Relaxed structures from a DFT study of interstitial H near the interface of Si2N2O on Si(001)

They can include metastable forms and reference structures, such as a clean host or a free molecule. Learned potentials proposed many of the starting structures, and made any amorphous part.

A periodic cell (H9N50O25Si161, charge +1), relaxed in r2SCAN:
245
Lattice="11.5491 0 0 0 11.5491 0 -0.0578 0.2343 28.0609" pbc="T T T"
O 7.36 7.471 0.11
N 11.322 0.233 0.174
N 3.497 3.333 0.362
Si 9.488 3.912 0.714
Si 6.536 11.482 0.671
Si 1.378 0.334 0.895
Si 5.098 3.7 0.917
Si 5.894 7.628 0.866
Si 1.362 7.768 0.908
Si 9.697 0.099 0.986
Si 10.475 7.808 0.987
Si 2.071 4.024 1.14
Si 1.894 9.808 2.036
Si 5.81 1.809 2.098
Si 9.617 5.871 2.072
Si 5.958 9.643 2.093
Si 9.52 2.064 2.246
Si 5.58 5.708 2.181
Si 9.753 9.673 2.247
Si 1.667 2.088 2.41
Si 1.917 5.981 2.364
Si 7.637 5.813 3.435
Si 3.895 9.757 3.37
Si 3.804 1.917 3.476
Si 7.618 1.99 3.583
Si 11.466 5.775 3.591
Si 7.78 9.618 3.561
Si 0.088 9.747 3.611
Si 11.353 2.043 3.737
Si 3.822 5.928 3.684
Si 3.824 0.045 4.874
Si 3.828 3.88 4.859
Si 7.662 3.939 4.885
Si 7.668 7.702 4.897
Si 11.526 7.765 4.909
Si 3.861 7.897 4.904
Si 7.69 11.581 4.899
Si 11.504 0.075 5.003
Si 11.468 3.948 5.041
Si 5.75 0.061 6.245
Si 5.736 3.939 6.239
Si 1.92 0.071 6.282
Si 1.922 3.897 6.258
Si 9.531 3.938 6.324
Si 9.587 7.748 6.275
Si 1.921 7.786 6.26
Si 5.76 7.803 6.29
Si 9.568 11.594 6.321
Si 1.914 1.997 7.635
Si 5.757 2.01 7.595
Si 9.564 1.996 7.648
Si 1.935 5.828 7.599
Si 5.727 5.843 7.627
Si 1.894 9.699 7.643
Si 9.567 5.846 7.669
Si 5.755 9.725 7.653
Si 9.556 9.669 7.661
Si -0.006 5.821 8.947
Si 3.84 2.024 8.974
Si 7.647 2.007 9.005
Si 11.515 2.001 8.968
Si 3.817 5.822 9.006
Si 7.639 5.837 9.019
Si 3.824 9.713 9.011
Si 7.648 9.72 9.045
Si 11.51 9.672 8.984
Si 11.497 3.918 10.344
Si -0.001 7.723 10.313
Si 3.825 7.756 10.329
Si 11.482 11.625 10.308
Si 3.838 0.134 10.35
Si 7.647 0.12 10.398
Si 3.817 3.899 10.401
Si 7.647 3.903 10.403
Si 7.64 7.765 10.351
Si 1.871 0.104 11.642
Si 9.61 7.73 11.627
Si 9.601 0.097 11.718
Si 1.853 3.962 11.739
Si 5.721 7.725 11.703
Si 1.916 7.763 11.687
Si 5.721 0.118 11.775
Si 5.726 3.892 11.797
Si 9.599 3.904 11.751
Si 9.624 9.651 12.944
Si 1.557 2.002 13.02
Si 1.9 9.74 12.962
Si 5.706 9.67 12.988
Si 5.756 5.822 13.12
Si 1.915 5.881 13.119
Si 9.574 5.865 13.053
Si 5.804 2.009 13.25
Si 9.657 1.985 13.157
H 2.94 1.994 13.846
Si 7.675 9.536 14.21
Si 3.784 9.703 14.333
Si -0.005 9.823 14.281
Si 11.488 6.003 14.388
Si 3.858 5.811 14.503
Si 7.687 5.777 14.473
Si 7.778 1.937 14.555
Si 11.473 2.045 14.732
Si 4.099 1.981 14.944
Si 7.682 11.357 15.602
Si 7.61 7.745 15.741
Si 3.779 7.812 15.73
Si -0.018 8 15.676
Si 7.853 3.897 15.915
Si 0.013 4.213 15.857
Si 11.446 11.48 15.949
Si 3.829 11.39 15.967
Si 3.847 4.063 16.143
Si 9.564 8.218 16.923
Si 5.89 10.674 16.93
Si 1.856 7.872 17.094
Si 5.664 8.162 17.073
Si 9.376 11.116 17.188
Si 5.944 3.689 17.257
Si 9.757 4.422 17.343
Si 1.827 11.109 17.283
Si 1.8 4.654 17.354
O 9.299 1.007 18.011
N 1.69 6.311 18.04
N 1.905 9.449 17.988
N 9.11 9.587 18.063
N 6.106 2.201 18.271
H 10.101 3.339 18.287
O 5.327 7.256 18.435
O 1.492 3.504 18.494
Si 9.781 6.584 18.484
N 1.934 0.667 18.613
Si 6.171 0.502 18.747
N 6.342 4.701 18.651
N 8.267 7.153 19.099
Si 1.733 2.21 19.436
Si 5.517 5.978 19.446
Si 8.869 1.458 19.501
Si 6.664 3.263 19.529
Si 8.305 8.847 19.496
N 4.867 11.217 19.611
Si 3.325 0.347 19.724
Si 1.123 6.561 19.703
N 11.027 7.047 19.66
Si 1.657 9.458 19.698
N 7.514 0.481 19.886
H 7.921 6.673 19.926
O 6.82 9.388 19.93
N 3.384 2.057 19.962
N 8.264 3.017 19.98
N 4.122 5.133 20.005
O 0.077 9.657 20.03
N 2.112 7.915 20.348
O 10.145 1.164 20.451
N 2.521 10.633 20.61
Si 4.13 3.41 20.676
Si 10.85 8.407 20.737
N 1.351 5.308 20.787
O 6.284 6.481 20.845
Si 5.521 10.011 20.761
N 0.82 2.487 20.948
O 5.723 3.114 20.856
N 9.23 8.786 20.957
Si 3.01 5.47 21.253
N 4.734 8.59 21.438
Si 7.505 0.339 21.606
Si 10.86 2.063 21.605
Si 8.451 3.269 21.701
O 10.063 3.495 21.795
Si 1.349 3.9 21.799
Si 3.083 8.131 21.82
N 3.067 3.876 21.884
N 6.036 11.139 21.994
H 7.708 4.444 22.134
Si 5.914 7.455 22.125
O -0.013 8.206 22.197
Si 2.425 10.782 22.287
N 8.727 10.98 22.344
N 8.05 1.773 22.499
N 3.058 6.582 22.524
Si 8.688 9.297 22.499
O 3.618 0.195 22.699
N 7.167 8.489 22.758
O 1.077 11.424 22.849
N 2.603 9.265 22.996
Si 5.133 0.33 23.221
N 10.76 1.422 23.227
Si 9.146 0.716 23.423
N 5.173 2.041 23.388
H 6.054 2.534 23.445
N 0.81 4.261 23.441
N 5.382 6.389 23.474
H 6.778 8.838 23.636
Si 11.102 8.077 23.758
Si 0.819 1.083 23.903
O 7.946 6.065 23.866
N 10.534 6.5 23.935
N 9.736 9.125 23.927
N 2.203 2.125 23.965
Si 3.777 5.975 24.003
Si 3.877 2.609 24.309
N 3.496 4.316 24.45
Si 11.317 5.102 24.424
Si 6.528 5.964 24.619
Si 1.89 3.678 24.679
Si 2.199 9.365 24.653
Si 9.21 5.945 24.823
N 5.392 11.352 24.815
N 0.883 8.222 24.853
N 8.517 11.563 24.91
N 9.871 4.352 25.012
H 1.79 10.704 24.955
H 5.207 10.405 25.118
O 6.548 4.458 25.219
Si 9.204 10.033 25.293
N 3.21 6.789 25.415
O 0.569 0.713 25.464
O 3.458 9.302 25.747
O 6.435 7.101 25.788
N 0.67 5.534 25.874
Si 1.513 6.985 25.88
N 4.125 2.075 25.976
Si 5.409 0.966 26.074
N 6.854 1.948 26.146
O 8.073 9.188 26.117
O 8.921 6.684 26.243
N 9.788 1.738 26.323
N 1.627 3.238 26.342
O 10.411 10.491 26.293
Si 8.251 0.979 26.372
Si 9.756 3.433 26.442
Si 10.974 0.479 26.55
Si 6.868 3.617 26.596
Si 7.702 7.7 26.611
Si 3.553 7.947 26.657
Si 2.937 2.431 27.15
Si 0.791 4.421 27.26
N 8.363 3.882 27.361
N 1.99 7.672 27.397
O 5.441 11.645 27.459
O 5.775 4.236 27.573
H 10.018 8.187 27.636
N 10.781 3.985 27.694
O 4.719 8.026 27.735
O 2.405 1.011 27.794
N 8.137 0.285 28.007

A periodic cell (H9N50O25Si161, charge +1), relaxed in r2SCAN:
245
Lattice="11.5491 0 0 0 11.5491 0 -0.0578 0.2343 28.0609" pbc="T T T"
O 7.363 7.463 0.109
N 11.33 0.227 0.173
N 3.504 3.326 0.364
Si 9.495 3.906 0.716
Si 6.543 11.476 0.674
Si 1.385 0.327 0.894
Si 5.105 3.694 0.92
Si 5.899 7.621 0.867
Si 1.37 7.762 0.91
Si 9.705 0.093 0.986
Si 10.485 7.801 0.988
Si 2.078 4.018 1.141
Si 1.905 9.803 2.036
Si 5.821 1.804 2.101
Si 9.63 5.864 2.073
Si 5.97 9.636 2.096
Si 9.531 2.058 2.247
Si 5.592 5.701 2.185
Si 9.765 9.668 2.246
Si 1.677 2.081 2.411
Si 1.929 5.975 2.365
Si 7.654 5.806 3.437
Si 3.906 9.751 3.371
Si 3.815 1.911 3.478
Si 7.631 1.984 3.585
Si 11.479 5.769 3.592
Si 7.796 9.611 3.562
Si 0.101 9.741 3.611
Si 11.364 2.036 3.738
Si 3.834 5.922 3.687
Si 3.843 3.874 4.862
Si 7.682 3.932 4.887
Si 7.697 7.695 4.899
Si -0.007 7.758 4.908
Si 3.876 7.892 4.908
Si 3.839 11.588 4.876
Si 7.709 11.575 4.9
Si 11.52 0.069 5.005
Si 11.484 3.941 5.042
Si 5.769 0.054 6.243
Si 5.755 3.934 6.238
Si 1.936 0.064 6.284
Si 1.937 3.89 6.26
Si 9.55 3.932 6.329
Si 9.615 7.743 6.288
Si 1.933 7.779 6.261
Si 5.787 7.795 6.28
Si 9.587 11.589 6.326
Si 1.935 1.991 7.637
Si 5.78 2.005 7.593
Si 1.948 5.821 7.601
Si 5.754 5.84 7.62
Si 1.909 9.692 7.644
Si 5.787 9.713 7.643
Si 9.588 1.99 7.654
Si 9.596 5.836 7.68
Si 9.588 9.669 7.674
Si -0.008 1.996 8.977
Si 3.865 2.017 8.97
Si 7.67 2.002 9.006
Si 0.02 5.801 8.972
Si 3.841 5.827 8.989
Si 7.662 5.832 9.019
Si -0.008 9.682 9.01
Si 3.854 9.688 8.988
Si 7.673 9.713 9.045
Si -0.01 0.093 10.345
Si 3.896 0.102 10.314
Si 0.011 7.718 10.319
Si 3.836 7.749 10.328
Si 7.682 0.113 10.397
Si -0.004 3.891 10.378
Si 3.862 3.91 10.378
Si 7.678 3.899 10.402
Si 7.652 7.76 10.352
Si 1.963 0.097 11.642
Si 9.619 7.725 11.63
Si 5.731 7.719 11.703
Si 1.923 7.758 11.69
Si 9.632 11.637 11.727
Si 5.753 0.111 11.765
Si 5.755 3.885 11.787
Si 9.624 3.902 11.763
Si 1.923 3.957 11.751
Si 2.23 1.996 13.023
Si 9.624 9.643 12.951
Si 1.917 9.735 12.966
Si 5.705 9.665 12.986
Si 5.757 5.814 13.116
Si 1.936 5.88 13.125
Si 9.573 5.863 13.059
Si 5.749 2.004 13.238
Si 9.605 1.977 13.162
H 0.949 1.838 13.994
Si 7.67 9.531 14.213
Si 3.786 9.688 14.341
Si -0.004 9.828 14.279
Si 11.492 5.999 14.381
Si 3.865 5.803 14.514
Si 7.681 5.773 14.477
Si 7.721 1.929 14.553
Si 3.86 1.98 14.739
Si 11.209 2.046 14.925
Si 7.647 11.351 15.606
Si 7.598 7.742 15.745
Si 3.78 7.8 15.731
Si -0.018 8 15.681
Si 7.81 3.89 15.917
Si -0.021 4.243 15.897
Si 3.794 11.423 15.917
Si 11.398 11.433 16.003
Si 3.81 4.016 16.095
Si 9.553 8.206 16.926
Si 5.84 10.683 16.918
Si 1.859 7.865 17.095
Si 5.651 8.169 17.078
Si 5.893 3.665 17.247
Si 9.33 11.093 17.202
Si 1.827 11.104 17.281
Si 9.708 4.421 17.361
Si 1.806 4.645 17.355
O 9.278 0.997 18.009
N 1.689 6.304 18.041
N 1.909 9.444 17.989
N 9.086 9.568 18.073
N 6.085 2.19 18.272
H 10.086 3.327 18.28
O 5.316 7.259 18.44
O 1.493 3.497 18.497
Si 9.768 6.576 18.495
N 1.932 0.66 18.613
N 6.31 4.69 18.634
Si 6.154 0.492 18.745
N 8.254 7.138 19.11
Si 1.729 2.202 19.438
Si 5.501 5.972 19.439
Si 8.851 1.454 19.5
Si 6.646 3.26 19.518
Si 8.29 8.831 19.505
N 4.856 11.205 19.615
Si 3.317 0.338 19.728
Si 1.116 6.553 19.703
N 11.02 7.038 19.662
Si 1.651 9.45 19.698
N 7.5 0.473 19.884
H 7.909 6.653 19.934
O 6.809 9.378 19.937
N 3.377 2.047 19.97
N 8.247 3.014 19.973
N 4.106 5.129 20.004
O 0.069 9.648 20.023
N 2.104 7.908 20.349
O 10.132 1.162 20.445
N 2.511 10.626 20.613
Si 4.121 3.404 20.677
Si 10.844 8.4 20.738
N 1.34 5.302 20.79
O 6.271 6.469 20.842
Si 5.51 10.002 20.765
N 0.811 2.481 20.946
O 5.714 3.115 20.854
N 9.223 8.775 20.961
Si 3 5.464 21.255
N 4.725 8.58 21.441
Si 7.495 0.329 21.605
Si 10.848 2.059 21.601
Si 8.437 3.263 21.695
O 10.05 3.49 21.789
Si 1.341 3.893 21.8
Si 3.075 8.123 21.823
N 3.058 3.869 21.886
N 6.028 11.129 21.997
H 7.696 4.438 22.131
Si 5.907 7.445 22.123
O -0.017 8.204 22.197
Si 2.418 10.773 22.29
N 8.718 10.972 22.344
N 8.042 1.766 22.494
N 3.051 6.574 22.527
Si 8.682 9.289 22.502
O 3.612 11.732 22.707
N 7.16 8.48 22.757
O 1.07 11.416 22.851
N 2.596 9.256 22.999
Si 5.128 0.321 23.224
N 10.753 1.417 23.222
Si 9.139 0.71 23.419
N 5.168 2.032 23.385
H 6.05 2.525 23.441
N 0.805 4.251 23.443
N 5.38 6.379 23.473
H 6.768 8.83 23.634
Si 11.101 8.073 23.759
Si 0.814 1.079 23.9
O 7.945 6.06 23.865
N 10.534 6.495 23.936
N 9.732 9.119 23.929
N 2.2 2.117 23.965
Si 3.774 5.966 24.003
Si 3.875 2.601 24.309
N 3.494 4.308 24.449
Si 11.316 5.097 24.427
Si 6.527 5.959 24.618
Si 1.888 3.671 24.679
Si 2.198 9.359 24.657
Si 9.209 5.94 24.822
N 5.394 11.346 24.818
N 0.881 8.217 24.857
N 8.517 11.559 24.911
N 9.87 4.348 25.014
H 1.792 10.699 24.957
H 5.209 10.399 25.123
O 6.552 4.455 25.222
Si 9.203 10.029 25.294
N 3.21 6.782 25.416
O 0.567 0.708 25.461
O 3.46 9.294 25.749
O 6.434 7.099 25.785
N 0.673 5.527 25.875
Si 1.514 6.979 25.882
N 4.128 2.069 25.976
Si 5.413 0.961 26.076
N 6.858 1.944 26.148
O 8.073 9.185 26.119
O 8.921 6.68 26.241
N 9.791 1.734 26.326
N 1.631 3.232 26.344
O 10.411 10.486 26.293
Si 8.255 0.975 26.373
Si 9.759 3.429 26.444
Si 10.976 0.474 26.55
Si 6.872 3.613 26.599
Si 7.702 7.696 26.61
Si 3.555 7.939 26.658
Si 2.942 2.426 27.15
Si 0.795 4.415 27.261
N 8.367 3.877 27.365
N 1.993 7.665 27.398
O 5.447 11.641 27.463
O 5.779 4.233 27.576
H 10.028 8.177 27.636
N 10.786 3.978 27.694
O 4.721 8.018 27.739
O 2.412 1.004 27.793
N 8.143 0.28 28.008

A periodic cell (H9N50O25Si161, charge -1), relaxed in r2SCAN:
245
Lattice="11.5491 0 0 0 11.5491 0 -0.0578 0.2343 28.0609" pbc="T T T"
O 7.358 7.481 0.111
N 11.324 0.229 0.168
N 3.502 3.334 0.364
Si 9.489 3.907 0.726
Si 6.536 11.482 0.669
Si 1.378 0.335 0.893
Si 5.102 3.7 0.922
Si 5.892 7.634 0.868
Si 1.368 7.774 0.912
Si 9.699 0.098 0.982
Si 10.48 7.808 0.99
Si 2.076 4.024 1.147
Si 1.898 9.814 2.038
Si 5.814 1.81 2.102
Si 9.623 5.871 2.076
Si 5.961 9.647 2.098
Si 5.585 5.712 2.184
Si 9.757 9.675 2.248
Si 9.524 2.059 2.253
Si 1.67 2.087 2.413
Si 1.923 5.984 2.365
Si 7.645 5.816 3.442
Si 3.897 9.762 3.373
Si 3.807 1.918 3.481
Si 7.622 1.988 3.59
Si 11.474 5.777 3.594
Si 7.786 9.62 3.566
Si 0.093 9.752 3.611
Si 11.359 2.044 3.742
Si 3.827 5.931 3.688
Si 3.829 0.047 4.881
Si 3.833 3.883 4.864
Si 7.671 3.94 4.892
Si 7.682 7.707 4.907
Si 11.536 7.77 4.907
Si 3.865 7.901 4.906
Si 7.698 11.581 4.908
Si 11.513 0.076 5.009
Si 11.476 3.95 5.046
Si 5.742 3.941 6.243
Si 1.926 0.074 6.292
Si 5.756 0.061 6.251
Si 1.928 3.898 6.267
Si 9.541 3.94 6.333
Si 1.925 7.79 6.264
Si 5.765 7.809 6.287
Si 9.608 7.755 6.284
Si 9.58 11.596 6.329
Si 1.923 1.999 7.647
Si 5.761 2.01 7.6
Si 1.94 5.834 7.604
Si 5.73 5.851 7.623
Si 9.584 1.996 7.657
Si 9.591 5.851 7.677
Si 1.899 9.7 7.651
Si 5.76 9.723 7.657
Si 9.58 9.676 7.677
Si -0.019 2.003 8.99
Si 3.849 2.025 8.988
Si 7.659 2.005 8.998
Si 0.013 5.81 8.975
Si 3.823 5.825 9.007
Si 7.649 5.856 9.001
Si -0.017 9.692 9.017
Si 3.829 9.716 9.017
Si 7.659 9.718 9.04
Si 0.008 7.726 10.324
Si 3.826 7.758 10.333
Si -0.016 0.096 10.358
Si 3.837 0.128 10.361
Si 7.66 0.11 10.389
Si -0.001 3.907 10.385
Si 3.819 3.911 10.405
Si 7.667 3.923 10.362
Si 7.644 7.771 10.357
Si 9.614 7.732 11.637
Si 9.608 0.1 11.711
Si 1.914 0.17 11.721
Si 5.76 3.903 11.745
Si 9.597 3.915 11.721
Si 5.721 7.738 11.713
Si 1.921 7.76 11.701
Si 5.735 0.126 11.759
Si 1.896 3.9 11.807
Si 1.907 9.748 12.956
Si 5.684 9.688 13.003
Si 9.631 9.657 12.952
Si 9.632 2.004 13.114
Si 5.761 5.813 13.097
Si 1.927 5.866 13.118
Si 9.582 5.856 13.053
Si 5.75 2.038 13.192
Si 1.889 2.003 13.258
Si 7.669 9.545 14.209
Si 0.007 9.797 14.291
Si 11.494 5.981 14.395
Si 3.758 9.697 14.366
Si 7.736 1.949 14.501
Si 3.874 5.794 14.494
Si 7.683 5.784 14.465
Si 3.854 2.017 14.638
Si 11.454 2.045 14.625
Si 7.664 11.38 15.587
Si 3.766 7.777 15.711
Si 7.604 7.753 15.742
Si 0.017 7.972 15.685
Si -0.001 4.158 15.837
Si 7.82 3.891 15.896
Si 3.863 11.508 15.863
Si 11.389 11.518 15.878
Si 3.812 3.993 16.068
H 1.851 1.911 16.474
Si 9.577 8.223 16.899
Si 5.856 10.696 16.894
Si 1.842 0.475 16.976
Si 1.885 7.828 17.13
Si 5.636 8.172 17.052
Si 5.893 3.674 17.222
Si 9.37 11.127 17.163
Si 9.74 4.423 17.309
Si 1.794 4.606 17.341
O 9.295 1.01 18.011
N 1.686 6.234 18.038
N 2.004 9.26 17.992
N 9.103 9.596 18.042
N 6.083 2.201 18.267
H 10.062 3.351 18.275
O 5.321 7.269 18.432
Si 9.779 6.586 18.463
O 1.5 3.529 18.559
N 6.303 4.699 18.623
Si 6.151 0.501 18.724
N 1.871 0.724 18.684
N 8.265 7.159 19.088
Si 5.496 5.981 19.425
Si 8.854 1.466 19.491
Si 1.74 2.249 19.508
Si 6.642 3.273 19.506
Si 8.305 8.855 19.471
Si 1.694 9.399 19.604
N 4.849 11.219 19.59
Si 3.286 0.326 19.699
Si 1.123 6.536 19.687
N 11.022 7.025 19.653
N 7.498 0.485 19.876
H 7.92 6.68 19.914
O 6.816 9.388 19.93
N 3.386 2.039 20.032
N 8.242 3.024 19.973
N 4.111 5.137 20.02
O 0.116 9.637 20.014
N 2.097 7.866 20.391
O 10.125 1.188 20.459
N 2.531 10.591 20.589
Si 4.128 3.413 20.698
Si 10.871 8.406 20.707
Si 5.494 10.007 20.73
N 1.33 5.308 20.818
O 6.275 6.474 20.833
O 5.728 3.136 20.86
N 9.245 8.802 20.932
N 0.81 2.503 21.005
Si 2.993 5.486 21.256
N 4.723 8.585 21.441
Si 7.482 0.333 21.589
Si 10.837 2.082 21.616
Si 8.418 3.268 21.69
O 10.028 3.504 21.817
Si 1.346 3.919 21.828
Si 3.062 8.118 21.818
N 3.065 3.892 21.907
N 6.014 11.129 21.98
H 7.676 4.437 22.138
Si 5.908 7.453 22.105
O -0.033 8.195 22.193
Si 2.406 10.764 22.251
N 8.703 10.978 22.342
N 8.025 1.769 22.495
Si 8.691 9.292 22.47
N 3.053 6.577 22.551
N 7.175 8.474 22.742
O 3.591 11.718 22.725
O 1.065 11.42 22.834
N 2.584 9.259 22.992
Si 5.113 0.311 23.207
N 10.741 1.421 23.232
Si 9.125 0.715 23.41
N 5.162 2.024 23.382
H 6.043 2.518 23.395
N 0.809 4.269 23.478
N 5.384 6.385 23.474
H 6.783 8.838 23.612
Si 11.1 8.079 23.749
Si 0.809 1.075 23.887
O 7.95 6.066 23.875
N 9.732 9.128 23.917
N 2.198 2.116 23.972
Si 3.777 5.968 24.006
N 10.535 6.502 23.959
Si 3.874 2.601 24.301
N 3.5 4.307 24.468
Si 11.32 5.112 24.458
Si 6.527 5.965 24.616
Si 2.195 9.368 24.641
Si 1.895 3.665 24.685
Si 9.21 5.945 24.835
N 5.396 11.347 24.809
N 0.879 8.224 24.857
N 8.511 11.563 24.91
N 9.872 4.356 25.034
H 1.785 10.702 24.958
H 5.204 10.402 25.115
O 6.556 4.462 25.227
Si 9.199 10.032 25.279
N 3.209 6.777 25.43
O 0.562 0.713 25.456
O 3.462 9.298 25.734
O 6.431 7.1 25.792
N 0.651 5.556 25.917
Si 1.51 6.995 25.89
N 4.123 2.068 25.975
Si 5.409 0.962 26.065
N 6.854 1.947 26.148
O 8.072 9.188 26.113
N 9.785 1.736 26.33
O 8.914 6.682 26.257
O 10.404 10.489 26.288
Si 8.25 0.976 26.368
N 1.626 3.245 26.351
Si 10.971 0.475 26.542
Si 9.757 3.429 26.455
Si 6.871 3.616 26.599
Si 7.697 7.702 26.611
Si 3.554 7.951 26.653
Si 2.94 2.434 27.149
Si 0.789 4.425 27.274
N 8.362 3.875 27.374
N 1.994 7.692 27.401
O 5.444 11.643 27.455
O 5.777 4.235 27.577
H 10.024 8.187 27.639
N 10.783 3.97 27.711
O 4.719 8.037 27.736
O 2.406 1.014 27.793
N 8.137 0.283 28.006

A periodic cell (H9N50O25Si161, charge +1), relaxed in HSE06:
245
Lattice="11.5491 0 0 0 11.5491 0 -0.0578 0.2343 28.0609" pbc="T T T"
O 7.321 7.48 0.101
N 11.364 0.209 0.173
N 3.55 3.251 0.355
Si 6.568 11.481 0.698
Si 9.542 3.922 0.752
Si 1.423 0.268 0.898
Si 5.856 7.608 0.861
Si 1.366 7.681 0.894
Si 9.743 0.087 1.006
Si 5.126 3.665 0.962
Si 10.486 7.782 1.015
Si 2.132 3.955 1.151
Si 1.913 9.738 2.028
Si 5.854 1.788 2.14
Si 9.638 5.861 2.12
Si 5.964 9.625 2.095
Si 5.587 5.694 2.208
Si 9.575 2.054 2.262
Si 9.779 9.658 2.266
Si 1.713 2.026 2.418
Si 1.941 5.923 2.372
Si 3.908 9.737 3.38
Si 3.841 1.895 3.504
Si 7.65 5.8 3.465
Si 7.67 1.978 3.608
Si 11.497 5.749 3.617
Si 7.795 9.6 3.568
Si 0.119 9.716 3.622
Si 3.835 5.911 3.711
Si 11.402 2.02 3.756
Si 3.854 3.863 4.883
Si 7.69 3.926 4.913
Si 0.007 7.743 4.931
Si 7.696 7.693 4.924
Si 3.879 7.884 4.924
Si 3.846 11.57 4.896
Si 7.721 11.561 4.917
Si -0.009 0.049 5.019
Si 11.502 3.924 5.066
Si 1.948 0.057 6.309
Si 1.953 3.883 6.285
Si 5.761 3.923 6.264
Si 9.562 3.923 6.348
Si 9.621 7.737 6.307
Si 1.944 7.776 6.286
Si 5.78 7.788 6.308
Si 5.778 11.593 6.264
Si 9.601 11.576 6.34
Si 5.776 1.995 7.62
Si 1.962 5.818 7.622
Si 5.75 5.831 7.649
Si 1.943 1.986 7.66
Si 9.596 1.981 7.671
Si 9.604 5.83 7.7
Si 1.919 9.687 7.671
Si 5.775 9.707 7.673
Si 9.595 9.664 7.698
Si -0.001 1.999 8.996
Si 3.863 2.016 9.007
Si 7.672 1.998 9.022
Si 0.032 5.796 8.986
Si 3.839 5.812 9.03
Si 7.666 5.828 9.039
Si 0.001 9.683 9.033
Si 3.847 9.707 9.039
Si 7.668 9.708 9.062
Si 0.027 7.712 10.333
Si 0.003 0.097 10.36
Si 3.848 0.124 10.381
Si 7.657 0.107 10.41
Si 0.014 3.897 10.399
Si 3.83 3.899 10.432
Si 7.674 3.898 10.422
Si 3.841 7.747 10.352
Si 7.668 7.758 10.376
Si 1.923 0.173 11.735
Si 5.742 7.729 11.723
Si 9.642 7.714 11.653
Si 1.931 7.755 11.716
Si 9.622 11.632 11.697
Si 5.73 0.15 11.796
Si 1.904 3.898 11.829
Si 5.745 3.889 11.807
Si 9.632 3.891 11.758
Si 9.671 9.655 12.944
Si 5.707 9.69 12.988
Si 1.904 9.751 12.961
Si 9.637 1.953 13.125
Si 5.772 5.822 13.135
Si 9.606 5.844 13.079
Si 1.937 5.867 13.14
Si 1.884 2.004 13.283
Si 5.708 2.042 13.296
Si 7.704 9.564 14.164
Si 3.774 9.743 14.329
Si 0.021 9.808 14.326
Si 11.517 5.957 14.432
Si 7.754 1.958 14.518
Si 7.708 5.764 14.487
Si 3.873 5.858 14.526
Si 11.457 1.968 14.638
Si 3.764 2.052 14.771
Si 7.709 11.384 15.556
Si 7.652 7.779 15.676
Si 3.788 7.867 15.72
Si 0.008 7.973 15.711
Si 11.502 4.061 15.79
Si 7.9 3.876 15.938
Si 3.807 11.483 15.904
Si 11.452 11.491 15.989
Si 3.908 4.124 16.154
H 1.293 4.022 16.439
Si 5.881 10.753 16.829
Si 9.565 8.225 16.922
Si 5.723 8.281 16.952
Si 1.888 7.901 17.129
Si 5.96 3.67 17.219
Si 9.36 11.125 17.186
Si 1.878 11.158 17.299
Si 9.804 4.392 17.372
O 9.216 1.015 18.016
N 1.918 9.498 18.027
N 1.728 6.38 18.1
N 9.094 9.586 18.064
Si 2.805 4.968 18.203
N 5.976 2.215 18.326
O 5.486 7.402 18.339
H 10.096 3.345 18.378
Si 9.762 6.58 18.474
N 6.259 4.719 18.625
Si 6.123 0.493 18.703
N 2.084 0.704 18.67
O 2.114 3.538 18.731
N 8.262 7.135 19.131
Si 5.487 6.093 19.294
Si 8.776 1.495 19.488
N 3.87 5.539 19.536
Si 8.305 8.838 19.483
N 4.856 11.072 19.508
Si 1.944 2.19 19.619
Si 6.508 3.31 19.551
Si 1.074 6.613 19.712
N 10.99 7.073 19.663
Si 1.615 9.45 19.718
Si 3.33 11.706 19.785
N 7.44 0.488 19.881
N 8.127 3.033 19.987
H 7.936 6.655 19.963
O 6.834 9.363 19.969
O 0.047 9.695 20.058
O 10.055 1.22 20.45
N 2.026 7.933 20.384
N 3.379 1.683 20.495
N 1.372 5.316 20.722
Si 10.825 8.428 20.741
Si 5.496 9.962 20.707
N 2.532 10.52 20.703
O 6.115 6.424 20.801
N 0.79 2.539 20.938
O 5.626 3.252 20.922
Si 3.077 5.443 21.042
N 9.214 8.824 20.955
N 4.697 8.591 21.43
Si 4.21 2.724 21.483
Si 7.43 0.345 21.585
Si 10.813 2.11 21.574
Si 8.368 3.275 21.687
O 9.98 3.513 21.779
N 3.094 3.914 21.762
Si 1.346 3.958 21.759
Si 3.048 8.106 21.788
N 5.921 11.169 21.93
Si 5.851 7.425 22.088
H 7.648 4.445 22.167
O 11.474 8.185 22.211
N 3.153 6.512 22.376
Si 2.342 10.686 22.369
N 8.603 10.979 22.383
N 7.947 1.779 22.504
Si 8.635 9.288 22.488
N 7.134 8.436 22.729
O 1.017 11.446 22.82
N 2.502 9.147 23.027
O 3.511 11.55 23.042
N 4.863 2.086 23.081
Si 5.06 0.255 23.204
N 10.687 1.44 23.195
H 5.781 2.524 23.217
Si 9.075 0.736 23.41
N 0.778 4.3 23.363
N 5.387 6.363 23.463
H 6.814 8.627 23.678
Si 11.045 8.067 23.766
Si 0.74 1.108 23.87
N 2.08 2.206 23.93
Si 3.77 5.958 23.914
O 7.928 6.053 23.885
N 9.691 9.137 23.922
N 10.48 6.497 23.968
Si 3.696 2.595 24.335
Si 11.253 5.074 24.341
N 3.452 4.314 24.427
Si 6.512 5.981 24.634
Si 1.798 3.819 24.736
Si 2.122 9.289 24.686
H 6.583 11.104 24.714
N 5.652 11.516 24.737
Si 9.174 5.935 24.86
N 0.802 8.148 24.89
H 1.621 10.614 24.896
N 8.508 11.595 24.945
N 9.85 4.348 25.024
O 6.542 4.497 25.282
N 3.198 6.818 25.308
Si 9.204 10.051 25.299
O 0.553 0.709 25.428
N 0.823 5.333 25.715
Si 1.519 6.895 25.82
O 6.425 7.161 25.755
O 3.328 9.311 25.822
N 4.125 1.988 25.898
Si 5.491 1.001 26.089
O 8.078 9.21 26.127
N 6.904 2.002 26.2
O 8.885 6.688 26.265
O 10.416 10.503 26.282
Si 8.294 1.016 26.431
N 9.827 1.756 26.357
N 1.668 3.15 26.364
Si 9.78 3.451 26.469
Si 10.999 0.479 26.557
Si 7.68 7.727 26.615
Si 3.514 7.914 26.637
Si 6.911 3.664 26.651
Si 2.968 2.354 27.156
Si 0.853 4.343 27.274
N 8.409 3.91 27.401
N 1.97 7.511 27.372
O 5.499 11.677 27.455
O 5.813 4.246 27.633
N 10.818 4.036 27.689
O 4.673 7.962 27.725
H 10.012 8.147 27.667
O 2.459 0.931 27.792
N 8.173 0.294 28.035
